DFT results

PET-OMat-S (machine-learned potential) gives Sn2Pb3Se3Te2 in R-3m a formation energy of -0.44 eV per atom.